{"formula": "Ca3RhCu", "sg": "Pmmn", "case": "(100) surface, 12.6 Å film", "xc": "HSE06", "calculated band-gap energy [eV]": 0.00}
{"formula": "CoSbTe", "sg": "P21/c", "xc": "HSE06", "calculated band-gap energy [eV]": 0.00}